First-principles data

When the aqueous conversion of [Ni(C2H3O2)(OH)(H2O)4] (octahedral, triplet, ligand bound by 1 carboxyl O) to [Ni(C2H3O2)(OH)(H2O)3] (square pyramidal, triplet, ligand bound by 1 carboxyl O) (balanced by liquid water; ligand, in any protonation state: acetate) is calculated with r²SCAN-D4/SMD//B3LYP-D4 with no outer waters (remark: not checked against measurements), the standard Gibbs free energy change at 25 °C is 12.9 kJ/mol.

We ran ωB97M-V/SMD//B3LYP-D4 on the second intermediate in the aqueous cleavage of the Hf-O bond of Hf(OH)3-OHf(OH)3 (a cluster model of HfO2) by H2O2 (keeping its O-O bond) (3 further explicit waters, etchant at 1 mol/L, a path on which the metal first binds the new group; at this point: with the bond whole and a new group other than water on the metal) and found that its Wiberg index of the scissile Hf–O bond to the leaving group is 0.50, its intrinsic atomic orbital (IAO) charge on the Hf center is 1.72 e and its leaving O atom charge (IAO) is -0.81 e.

We ran DFT-r2SCAN on Ti at the coincidence interface of Mo(110) with Ti-terminated TiN(111) (A = 0.98 nm² per solute, coincidence lattice of 14:13 surface meshes, azimuthal rotation 0.8°, TiN strained by 0.2% and -2.7%) (remark: not checked against measurements; an idealized interface, with no sites tried inside the TiN) and found that its E_seg,FS (solute, bulk Mo substitutional site to Mo fracture surface, negative if bound) is -0.11 eV.

When the gas-phase reaction GaI3 + H2S → GaI2(SH) + HI is calculated with transition-state theory on CCSD(T)//PBE0-D3(BJ) (remark: not checked against measurements; the barrier from the reactants' complex may be much higher), the log10 of the pseudo-first-order rate constant in s⁻¹ at 100 Pa of co-reactant and 200 °C is -1.7, the log10 of the pseudo-first-order rate constant in s⁻¹ at 100 Pa of co-reactant and 300 °C is -0.9 and the log10 of the pseudo-first-order rate constant in s⁻¹ at 100 Pa of co-reactant and 400 °C is -0.4.

When the reaction HfCpCl3 → C5H4Cl3Hf* + H* (by C-H scission; HfCpCl3 = trichloro(cyclopentadienyl)hafnium) at a full inhibitor layer of acetic acid (bound by AcOH → C2H3O2* + ½ H2; 7.6 per nm²), less one molecule per cell, on clean (0001) facet of Ru (at a gas pressure of 10 Pa, in a 1.57 nm² simulation cell) is calculated with transition-state theory on rev-vdW-DF2//r²SCAN+rVV10 (remark: not checked against measurements; with estimated vibrations), the log10 k_fwd (k_fwd in s⁻¹, adsorbed reactant) at 250 °C is -2.9.

We ran HSE06 on r²SCAN geometries on an O atom (bonded to 2 Ga and 1 Zn; 2.41 Å from the defect) at an O vacancy holding two H (charge +2; as one H on metal and a hydroxyl; the missing O was bonded to 1 In, 2 Ga and 1 Zn; nearest metals Ga at 1.7 Å, Ga at 2.2 Å, In at 2.4 Å, Zn at 2.5 Å and Zn at 3.6 Å) in amorphous phase of In-Ga-Zn-O with 1:2:1 cation stoichiometry (remark: such values missed their lab check; a learned potential made the glass) and found that its ¹⁷O quadrupole coupling constant (C_Q) is 5.88 MHz.

We ran DD-r²SCAN on substitutional Tc on the Mg site in magnesium oxide (MgO) (lowest-energy configuration for each charge state) (remark: not checked against measurements) and found that its defect relaxation volume in charge state +2 at E_F = E_VBM is 5.2 Å3 and its trace of the relaxation volume tensor for q = +2, E_F at the CBM is 25.9 Å3.

We ran scalar-relativistic MP2 on the rubidium–tungsten neutral-atom pair in isolation (lowest state identified, atoms colliding head-on, vs. initial relative kinetic energy) (remark: not checked against measurements; lacks spin-orbit coupling, which matters here) and found that its r_min at 3 eV is 2.063 Å, its r_min at 10 eV is 1.757 Å, its r_min at 30 eV is 1.482 Å and its r_min at 100 eV is 1.187 Å.

We ran DD-r²SCAN on an interstitial H atom adjacent to substitutional Si on the B site in zinc-blende boron nitride (lowest-energy configuration for each charge state) (remark: not checked against measurements) and found that its V_rel (q = 0) is 9.5 Å3, its rate of change of formation energy with (001) in-plane biaxial tensile strain at charge 0 is -382 meV/%, its strain derivative of the defect formation energy for uniaxial stress along [110] (tensile strain positive), charge state 0, minimum over defect orientations is -220 meV/% and its strain derivative of the defect formation energy for uniaxial stress along [110] (tensile strain positive), charge state 0, maximum over defect orientations is -166 meV/%.

When polar orthorhombic (Pca21) ZrO2 with Pb on 9.38% of the cation sites and compensating vacancies on 4.69% of the O sites (zero pressure, one Zr29Pb3O61 SQS) is calculated with r²SCAN+rVV10 (remark: not checked against measurements), the calculated VBM–CBM gap (counting any defect levels) is 3.19 eV.

When the reaction O-Hf(NEtMe)3* + H2O → O-Hf(NEtMe)2(OH)* + HNEtMe (co-reactant's ligand exchange; following O-H* + Hf(NEtMe)4 → O-Hf(NEtMe)3* + HNEtMe; the grafted Hf is bonded to two O of the surface) on hydroxylated m-ZrO2(-111) (4.5 bridging OH nm⁻²) (1.33 nm² simulation cell) is calculated with RPBE//r²SCAN+rVV10 (remark: not checked against measurements), the adsorption energy before reaction (negative if bound) is -0.51 eV, the energy of reaction between isolated reactants and isolated products is -1.16 eV, the overall reaction energy at the best site found, separated reactants to separated products is -1.65 eV, the ΔE_rxn from the separated reactants to the adsorbed products, prior to desorption is -0.35 eV and the product desorption energy is -0.82 eV.

When substitutional Ga on the In site in indium arsenide (InAs) (each chemical potential set to the energy per atom of the pure element) is calculated with rev-vdW-DF2 with HSE06 band edges (remark: not checked against measurements), the formation energy for E_F in the middle of the band gap is -0.28 eV and the most stable charge state with the Fermi level at midgap is 0.00 e.

When an O atom (bonded to 1 In and 2 Ga at 1.81 to 2.15 Å) in low-density a-InGaZnO4 (ρ = 5.53 g/cm³) (undefected host, quenched structure no. 7) is calculated with DFT-r2SCAN (remark: such values missed their lab check; a learned potential made the glass), the ¹⁷O quadrupole coupling constant (C_Q) is 5.48 MHz and the asymmetry parameter of the nuclear quadrupole interaction is 0.28.

When a C atom (in a molecule with no bond to the surface; bonded to H, 2 C and Ru; one of 10 alike) of intact adsorbed RuCp2 on amorphous SiO2 surface with OH at an areal density of 4.1 nm⁻² (at a coverage of 0.69/nm²) is calculated with r²SCAN ΔSCF on r²SCAN+rVV10 geometries (remark: its lab check passed, but had no case like this; one small patch, and a learned potential made the glass; the surface is metastable, as it has a lower form), the C 1s binding energy (referenced to the vacuum level of the adsorbate-free surface, calibrated to one measured line) is 290.28 eV.

When the gas-phase reaction MoOCl4 + Si(OH)(OSiH3)3 → MoO(OH)Cl3 + SiCl(OSiH3)3 (second reactant: a molecular model of a lone silanol; surface modeled: silica) is calculated with ωB97X-D3(BJ), the molar activation entropy from infinitely separated reactants along the singlet reaction path at 1 bar and 298 K is -231.1 J/(mol K) and the zero-point energy correction to the activation enthalpy from separated reactants (singlet pathway) is 6.3 kJ/mol.

When the reaction acac* → CH3C(CH)O* + CH3CO* on Mo(110) (acac: acetylacetonate) is calculated with rev-vdW-DF2 (remark: not checked against measurements), the reaction energy for separately adsorbed reactants and products is -0.40 eV.

When the A step (close-packed, with a square microfacet) on the (111) surface of Ir (Fm-3m) (unreconstructed, one layer high, from the vicinal (335) surface with terraces 8.6 Å wide) is calculated with DFT-PBEsol, the reduction in step energy per period due to relaxation is 149 meV, the number of extra broken bonds per step period relative to the terraces (3.25 Å cutoff) is 2, the translational period parallel to the ledge is 2.71 Å and the ledge height is 2.21 Å.

When Ca vacancy in Al2Ca (Fd-3m) is calculated with RPBE + dilute-defect thermodynamics with r²SCAN vibrations (remark: the same calculation in r2SCAN missed its lab check on diffusion in compounds), the base-10 logarithm of the equilibrium number of defects per lattice site at 400 °C in the stoichiometric compound is -10.5, the log10 c_eq (per lattice site) at 400 °C, Al-rich by 0.2 at.% is -6.8 and the log10 c_eq (per lattice site) at 400 °C, Ca-rich by 0.2 at.% is -15.4.

When the protolytic elimination of CH3CHCH2 from Rh(CH2CHCH2)3 + H2O2 to form Rh(CH2CHCH2)2(OOH) in the gas phase is calculated with PW6B95-D3(BJ)//ωB97X-D3(BJ) (remark: the same calculation in ωB97M-V missed its lab check on activation energies), the H(TS) − H(separated reactants) at 298 K on the singlet (S = 0) surface is 41.5 kJ/mol.

When a substrate-free GeO2 film (tetragonal rutile, P42/mnm) with (100) orientation and 6 layers of cations (clean surface) is calculated with r²SCAN+rVV10 (remark: not checked against measurements), the cation interlayer distance d_1,2, counted from the surface and averaged over the two sides of the slab is 2.201 Å, the cation interlayer distance d_2,3, counted from the surface and averaged over the two sides of the slab is 2.208 Å and the cation interlayer distance d_3,4, counted from the surface and averaged over the two sides of the slab is 2.205 Å.

When the gas-phase ion-pair formation e⁻ + BH(OtBu) → B(OtBu)⁺ (as loosely held pieces) + H⁻ + e⁻ is calculated with ωB97M-V//ωB97X-D3(BJ) (remark: not checked against measurements), the thermochemical onset at 0 K is 9.67 eV.

We ran DFT-r2SCAN on an In atom (bonded to 5 O; 3.11 Å from the defect) at interstitial H (charge -1; as a hydroxyl; nearest metals Ga at 2.4 Å, In at 2.8 Å, In at 2.9 Å, In at 3.1 Å and Ga at 3.1 Å) in amorphous phase of In-Ga-Zn-O with 3:2:1 cation stoichiometry (remark: not checked against measurements; a learned potential made the glass; metals trap two of the electrons, and in HSE06 such forms are almost never as stable as charge +1; includes a lasting rearrangement of the glass; without the cell's charged background, about 0.2 eV higher per unit of positive charge; with the core hole its sign may differ) and found that its initial-state chemical shift of the In 1s binding energy from its mean in the defect-free film is -0.20 eV and its initial-state contribution to the In 1s binding energy shift, referenced to the same atom with no defect present is -0.28 eV.

We ran rev-vdW-DF2 on r²SCAN+rVV10 geometries on the reaction Si-N + H2S → Si-SH + H-N of one molecule with one Si-N bond in amorphous Si36N22C28H54 (SiCN:H, [H] = 39 at.%) (Si–N scission at a site chosen as representative, 1.81 Å bond, target Si bound to 1 H, 1 N and 2 C, leaving-group N shared by 3 Si with its other bonds at 109° and 123° to the cleaved one) (remark: not checked against measurements; the glass is a bond-switching model; includes a lasting rearrangement of the glass) and found that its relative energy ΔE of the reactant complex (free gas + empty glass = 0) is 0.03 eV.

When the gas-phase reaction Ru(dmae)3 → Ru(dmae)2 + dmae (dmae: 2-dimethylaminoethoxo) is calculated with r²SCAN-D4//PBE0-D3(BJ) (remark: not checked against measurements; a ground state's spin is unsure), the DH_298 (bond dissociation enthalpy) is 245.6 kJ/mol.

We ran ωB97M-V//ωB97X-D3(BJ) on gaseous IrS (name: iridium monosulfide) and found that its ΔE_relax (cation, neutral geometry → cation geometry) is -0.01 eV and its energy of the optimised anion relative to the vertically formed anion is 0.00 eV.

When an O atom (bonded to 4 In; 3.16 Å from the defect) at an O vacancy holding one H (charge +1; as H on metal; the missing O was bonded to 3 In and 1 Zn; nearest metals In at 2.0 Å, In at 2.2 Å, Zn at 2.2 Å, In at 2.7 Å and In at 3.5 Å) in amorphous phase of In-Ga-Zn-O with 5:1:3 cation stoichiometry is calculated with DFT-r2SCAN (remark: such values missed their lab check; a learned potential made the glass; the sign means little, as η is near 1), the ¹⁷O quadrupole coupling constant (C_Q) is -1.27 MHz and the asymmetry parameter of the nuclear quadrupole interaction is 0.93.

When the reaction N-H* + HfCl4 → N-HfCl3* + HCl at a full inhibitor layer of butylamine (bound by BuNH2 → C4H11N*; 1.7 per nm²) on amorphous Si3N4 with 4.3 NH2 and 4.3 NH per nm² (1.16 nm² cell, gas at 10 Pa) is calculated with transition-state theory on ωB97M-V//r²SCAN+rVV10 (remark: not checked against measurements; its edge-sharing tetrahedra may be unusually reactive; no saddle was found; one patch of a glass that a learned potential made; the products lie above the transition state; the slab has a lower form; with estimated vibrations), the log10 of the net turnover frequency in s⁻¹ at 150 °C, neglecting competing reactions is 3.9, the log10 of the net turnover frequency in s⁻¹ at 250 °C, neglecting competing reactions is 4.1 and the log10 of the net turnover frequency in s⁻¹ at 350 °C, neglecting competing reactions is 4.1.

We ran DFT-r2SCAN on interstitial H in 2H-WS2 (P63/mmc) (2H polytype, at the measured lattice, charge +1, D3h symmetry, local vibrational mode: the 3rd highest of 3, mostly of atoms other than the defect's H, in a phonon gap) (remark: its lab check passed, but had no case like this) and found that its harm. freq. is 204 cm-1.

We ran r²SCAN+rVV10 on the reaction NH3(g) + CH3* → NH2* + CH4(g) (exchange with a surface group; the molecule's H atom bonds to the surface group's C atom, and the rest of the molecule stays on the surface) at a surface In atom next to Ga on H-terminated GaN(0001) apart from the reaction site (0.75 ML H coverage, H on an adjacent Ga, 1.05 nm² surface cell) and found that its ΔE_ZPE of the intrinsic activation barrier (adsorbed state → TS) is -0.17 eV, its change in the transition-state energy on including ZPE, versus separated reactants is -0.02 eV, its zero-point vibrational energy (ZPVE) correction to the adsorption energy of the reactant before it reacts is 0.14 eV and its zero-point vibrational energy (ZPVE) correction to the reaction energy between separated reactants and separated products is 0.05 eV.

When the reaction O-H* + Ru(tmm)(CO)3 → O-Ru(CO)3(tmm·H)* (Ru(tmm)(CO)3 = tricarbonyl(trimethylenemethane)ruthenium) at a full inhibitor layer of acetic acid (bound by AcOH + OH* → C2H3O2* + H2O; 5.7 per nm²), less one molecule per cell, on OH-covered wurtzite CoO(0001) (5.7 bridging OH/nm²) as a model for the native oxide on Co (1.40 nm² periodic slab model) is calculated with r²SCAN+rVV10 (remark: not checked against measurements; a higher saddle may lie on the way; an unconfirmed saddle), the ΔE_TS (vs. separated reactants) is 0.84 eV, the E_a from the adsorbed state is 1.56 eV and the shift of the transition-state energy by the inhibitor, inhibited less uninhibited surface, each at its best site is 0.64 eV.

We ran LC-ωPBE-D3(BJ)/SMD//B3LYP-D4 on H3PO4-mediated Si–O bond scission in aqueous Si(OH)3-OSn(OH)3 (a molecular model of tin silicate) (with 3 extra explicit water molecules and 1 M etchant, via an associative route) (remark: this method missed its lab check; the metal has fewer neighbors than in many solids, so may react far more easily than its film; the metal may hold too few waters; forms with a further bridge, which can be much lower, were left out) and found that its overall free-energy barrier ΔG‡ (25 °C, largest climb from the reactants or any earlier minimum) is 49.0 kJ/mol and its decadic logarithm of the Eyring–Polanyi rate per bond in s⁻¹ at 25 °C with etchant at 1 mol dm⁻³ is 4.2.

When Nb,N-codoped t-HfO2 (P42/nmc) with 12.5% Nb on the cation sublattice and 6.25% N on the anion sublattice (zero pressure, one Hf28Nb4O60N4 SQS) is calculated with DFT (LDA) (remark: not checked against measurements; the tetragonal cell is distorted, and is tetragonal only on average), the average ion-clamped dielectric constant ε_∞ is 5.64.